reaction [Fe(H$_2$O)$_6$]³⁺ + CO$_3$²⁻ ⇌ [Fe(HCO$_3$)(OH)(H$_2$O)$_4$]⁺ + H$_2$O in aqueous solution, ligand, in any protonation state: carbonate; PBE0-D3(BJ)/SMD//B3LYP-D4 with 12 explicit outer waters (remark: the same calculation in ωB97M-V/SMD missed its lab check; the method's mean absolute error on like measurements is 2.2 log units); log10 of the binding constant at 25 °C: 12.4
α-cristobalite SiO2(101) with 4.9 single silanols per nm², reaction O-TaCl4* + H2O → O-TaCl3(OH)* + HCl (co-reactant's ligand exchange; following O-H* + TaCl5 → O-TaCl4* + HCl; the grafted Ta is bonded to one O and one OH of the surface), 1.63 nm² cell; rev-vdW-DF2//r2SCAN+rVV10 (remark: r2SCAN+rVV10 missed its lab check on barriers; a lower path may exist); activation barrier (from the adsorbed state): 0.91 eV; transition-state energy (relative to the separated reactants): -0.22 eV; reverse barrier (from the adsorbed products): 0.17 eV; overall barrier (largest rise from any state to a later one, desorption included): 1.14 eV
clean ruthenium (0001) surface, reaction SiH2(NEt2)2 → SiH(NEt2)2* + H* (SiH2(NEt2)2 = bis(diethylamino)silane) at a full inhibitor layer of aniline (bound by aniline → C6H6N* + ½ H2; 1.9 per nm²), less one molecule per cell,, A = 1.57 nm² per cell; r2SCAN+rVV10 (remark: not checked against measurements); reaction energy (from the separated reactants to the adsorbed products): -4.04 eV
wurtzite AlN with Sc on 20.8% of the cation sites, stress-free, one quasi-random Al38Sc10N48 cell; PBEsol (remark: the same calculation in r2SCAN+rVV10 missed its lab check); electromechanical coupling kt²: 14.9 %
a-InGaZnO$_4$ (cooling rate 3 K/ps), Ga atom (bonded to 4 O; 3.71 Å from the defect) at an O vacancy holding one H (charge -1; as H on metal; the missing O was bonded to 2 In, 1 Ga and 1 Zn; nearest metals In at 1.3 Å, In at 2.1 Å, Ga at 2.3 Å, Zn at 2.7 Å and Ga at 3.4 Å); LAK on r2SCAN geometries (remark: such values missed their lab check; a learned potential made the glass; metals trap two of the electrons, and in HSE06 such forms are almost never as stable as charge +1); quadrupole coupling C_Q of ⁷¹Ga: 23.3 MHz
CH$_3$CH(CH$_3$)CH$_3$(ads) → CH$_3$C(CH$_3$)CH$_3$(ads) + H(ads) on HfN(100) with mixed Hf/N termination; optB88-vdW//rev-vdW-DF2 (remark: not checked against measurements; the program warned about an electronic state); reaction energy (each species adsorbed separately): -0.28 eV
Cu in Fm$\bar{3}$m, substitutional Pd (Cu site) at the 1/2⟨110⟩ dislocation of edge character, b = 1/2⟨110⟩, ξ ∥ ⟨112⟩, (111) glide plane, defect repeated periodically every 8.7 Å along the line; r2SCAN on PBEsol geometries (remark: this method missed its lab check); binding energy to the dislocation (positive if they attract): 0.17 eV
amorphous-Al$_2$O$_3$/β-Ga$_2$O$_3$($\bar{2}$01) stack, Ga atom (bonded to 6 O at 1.91 to 2.18 Å; 2.2 Å into the β-Ga2O3 from the interface) in a stack; PBEsol ΔSCF on HSE06 geometries (remark: atoms' shifts narrowly missed their lab check; one small model of the interface; the glass has partly ordered); core-level Ga 2p binding-energy shift (relative to the mean line inside the β-Ga2O3): -0.06 eV; initial-state part of the Ga 2p shift (relative to the mean line inside the β-Ga2O3): -0.07 eV; final-state (screening) part of the Ga 2p shift (relative to the mean line inside the β-Ga2O3): 0.01 eV
surface reaction Rh(acac)2(ads) → Rh(acac)(ads) + acac(ads) on Rh(211), acac: acetylacetonate; rev-vdW-DF2 (remark: this method puts whole depositions too far uphill); reaction energy (each species adsorbed separately): -0.42 eV
free pair of neutral fluorine and hafnium atoms, screened-to-unscreened ratio of the internuclear potential, for the lowest state found; scalar-relativistic r2SCAN (remark: not checked against measurements); screening function (0.5 Å apart): 0.0503; screening function (0.6 Å apart): 0.0328; screening function (0.7 Å apart): 0.0212
rutile TiO2 with 2 Al for Ti and 1 O vacancy in 16 formula units, lowest arrangement found, (100) film at 0% biaxial strain, space group Cm, the ideal rutile cell's axes, single domain at 0 K and fixed strain; PBEsol (remark: the same calculation in r2SCAN+rVV10 missed its lab check; functionals give different space groups; undoped rutile TiO2 comes out much too soft); mean static permittivity: 169; static permittivity normal to the film: 114; static permittivity along a: 115; static permittivity along b: 115; static permittivity along c: 278
amorphous In-Ga-Zn-O (In:Ga:Zn = 2:1:1), O atom (bonded to 2 In, 1 Ga and 1 Zn at 1.82 to 2.44 Å), pristine structure from quench run 2; r2SCAN (remark: such values missed their lab check; a learned potential made the glass); quadrupole coupling C_Q of ¹⁷O: 4.81 MHz; field-gradient asymmetry η: 0.36
the gas-phase reaction HfBr4 → HfBr3 + Br; PBE0-D3(BJ); Hf-Br distance to the leaving ligand in the reactant: 2.449 Å; total Wiberg-Mayer bond order to the leaving ligand: 1.13; relaxed force constant of the bond that breaks: 223 N/m; Bader charge on the leaving ligand in the reactant: -0.57 e; electronic dissociation energy to unrelaxed fragments: 474 kJ/mol
3C-SiC (space group F-43m) doped with 1.5×10²¹ cm⁻³ Te occupying 3.12% of the Si sites, neutral dopants in a periodic supercell, lattice constants fixed at the undoped r2SCAN values, -43m site symmetry, without SOC; HSE06 on r2SCAN geometries (remark: not checked against measurements; another form is close in energy, and other methods may prefer it); Fermi level above the conduction band edge: 0.951 eV
unsupported (101) thin film of polar orthorhombic HfO$_2$ (space group Pmn21) with a thickness of 8 metal-atom layers, Miller indices based on a 3.4 × 5.1 × 3.8 Å unit cell, unpassivated, surfaces named according to the polarization before relaxation; one-shot HSE06 on r2SCAN+rVV10 orbitals and geometries (remark: not checked against measurements; the film left that phase as it relaxed, and what it became depends on the search; the k-mesh can miss a band edge); ionisation energy (polarization's positive face): 8.32 eV; ionisation energy (polarization's negative face): 8.22 eV; electron affinity (polarization's positive face): 2.83 eV; electron affinity (polarization's negative face): 2.74 eV; theoretical band gap (counting any surface states): 5.48 eV
the gas-phase dissociation VOCl2 → VCl2 + O; PBE0-D3(BJ)//ωB97X-D3(BJ) (remark: not checked against measurements); bond dissociation energy at 0 K: 5.51 eV
amorphous In-Ga-Zn-O (In:Ga:Zn = 1:2:1), In atom (neighbours O at 2.04, 2.10, 2.15, 2.16 and 2.20 Å; nearest metal Ga at 3.01 Å; 3.77 Å from the defect) at an O vacancy (charge +1; the missing O was bonded to 1 Ga and 3 Zn; nearest metals Zn at 1.8 Å, Zn at 1.8 Å, Zn at 2.1 Å, Ga at 2.7 Å and In at 3.5 Å); r2SCAN (remark: not checked against measurements; a learned potential made the glass; it may ionize in a larger cell; this method's Ga and In couplings were 30 to 70% too small in two measured radicals; the isotropic part lacks core polarization; this form is never the stable one in HSE06); isotropic ¹¹⁵In hyperfine coupling: 114 MHz; principal ¹¹⁵In hyperfine value (smallest in size): 113 MHz; principal ¹¹⁵In hyperfine value (middle in size): 114 MHz; principal ¹¹⁵In hyperfine value (largest in size): 115 MHz
free pair of neutral oxygen and arsenic atoms, lowest-lying state found, central collision (b = 0), energy in the centre-of-mass frame; scalar-relativistic PBE0 (remark: not checked against measurements); distance of closest approach (at 1000 eV): 0.4038 Å; distance of closest approach (at 3000 eV): 0.2593 Å
wurtzite-structure GaN with 16.7% of its cation sites occupied by Y, (0001) film, 0% epitaxial strain, one Ga$_{40}$Y$_8$N$_{48}$ SQS supercell; r2SCAN+rVV10; volume per cation site: 24.51 Å³; c/a ratio: 1.597; mean internal parameter u: 0.3822; mean in-plane stress (positive if tensile): 0.0 GPa
antipolar orthorhombic (Pbca) ZrO$_2$ doped with 12.5 cat.% Gd, charge-compensated by oxygen vacancies on 3.12% of the O sites, cell and ions relaxed to zero stress, single Zr$_{28}$Gd$_4$O$_{62}$ SQS cell; r2SCAN+rVV10 (remark: not checked against measurements; 4f levels left out); theoretical band gap (counting any defect levels): 4.09 eV
Yb-doped tetragonal (P42/nmc) ZrO$_2$ with Yb on 18.8% of cation sites and compensating vacancies on 4.69% of O sites, cell and ions relaxed to zero stress, single Zr$_{26}$Yb$_6$O$_{61}$ SQS cell; r2SCAN+rVV10 (remark: nearer to cubic than to tetragonal); effective coordination number of Yb: 7.7; mean bond length of Yb: 2.298 Å; effective coordination number of Zr: 6.8; mean bond length of Zr: 2.156 Å; effective coordination number of O: 3.6; mean bond length of O: 2.178 Å
aqueous conversion of [Ga(H3SiO4)(OH)(H2O)4]⁺ (octahedral, singlet, ligand bound by 1 O, protonated at O ×3) to [Ga(H3SiO4)(OH)(H2O)3]⁺ (trigonal bipyramidal, singlet, ligand bound by 1 O, protonated at O ×3), balanced by liquid water; ligand, in any protonation state: silicate; r2SCAN-D4/SMD//B3LYP-D4 with no outer waters (remark: not checked against measurements); standard Gibbs energy change at 25 °C: 11.2 kJ/mol
the gas-phase dissociative ionization e⁻ + SbCl2(SH) → SbCl(SH)⁺ + Cl + 2 e⁻; CCSD(T)//ωB97X-D3(BJ) (remark: not checked against measurements); thermochemical threshold energy at 0 K: 11.07 eV
amorphous Si$_3$N$_4$, surface groups: 4.3 NH$_2$/nm² + 4.3 NH/nm², reaction [C5H7O2]* + Ru(chd)(CO)3 → [C5H7O2]Ru(chd)(CO)2* + CO (Ru(chd)(CO)3 = tricarbonyl(1,3-cyclohexadiene)ruthenium) at a full inhibitor layer of acetylacetone (enol) (bound by Hacac + NH2* → C5H7O2* + NH3; 3.4 per nm²), less one molecule per cell,, 10 Pa gas pressure, 1.16 nm² cell; transition-state theory on optB88-vdW//r2SCAN+rVV10 (remark: not checked against measurements; a lower path may exist; from a constrained structure, not a true saddle; its edge-sharing tetrahedra may be unusually reactive; one patch of a glass that a learned potential made; the separated products may be too high; the slab has a lower form; with estimated vibrations); log10 of the net rate per site in s⁻¹, ignoring competing reactions (150 °C): -11.8; log10 of the net rate per site in s⁻¹, ignoring competing reactions (250 °C): -9.7; log10 of the net rate per site in s⁻¹, ignoring competing reactions (350 °C): -8.3